DFT results

1. D03-ordered Fe3Al, +2% (001) biaxial strain, out-of-plane dimension fixed: r2SCAN lowest zone-centre optic mode frequency (negative when imaginary) 155.4 cm-1
2. MgH4O2Br2 (C2/m), at the lattice parameters of MgH4O2I2: HSE06+BSE Eb^exc of the direct-exciton ground state 0.989 eV, spectral position of the lowest-energy bright exciton 4.195 eV, refractive index at 589 nm including excitonic effects 1.734
3. ordered In2Sb0.5P0.5Bi (I-4), biaxial ε∥ = +3%, (001) plane: vdW-DF3-opt2 lowest zone-centre optic mode frequency (negative when imaginary) 29.48 cm-1
4. Co3PdC (Pm-3m): r2SCAN lowest zone-centre optic mode frequency (negative when imaginary) 137.8 cm-1